Computed values

DFT-r2SCAN run on HfRh2Pd (space group P4/mmm) finished: density of states N(E) averaged over approximately EF ± 0.2 eV = 0.875 states/eV per atom, Fermi-surface average of vF = 3.909 10⁵ m/s, polarization-averaged intraband plasma energy = 5.434 eV, ωp (basal plane) = 5.543 eV, bare c-axis plasma frequency ωp,c = 5.210 eV, mean ρ0 × λ over crystal directions = 8.349 10⁻¹⁶ Ω m²